First-principles data

Compound & System & Functional & Remark & E$_B$ of occupied level 19 (numbered from the HOMO, degenerate levels grouped) [eV] & E$_B$ of occupied level 20 (numbered from the HOMO, degenerate levels grouped) [eV] & E$_B$ of occupied level 21 (numbered from the HOMO, degenerate levels grouped) [eV] & E$_B$ of occupied level 22 (numbered from the HOMO, degenerate levels grouped) [eV] \\
\hline
gaseous Ni(CO)2(PMe3) & name: dicarbonyl(trimethylphosphine)nickel & G0W0@ωB97X-D3(BJ)//ωB97X-D3(BJ) & not checked against measurements & 18.4 & 22.8 & 24.6 & 34.0 \\